Simulation summary

DFT-HSE06 gives MgBe2P2 (space group P-3m1, No. 164) a volume of 14.2 Å³/atom.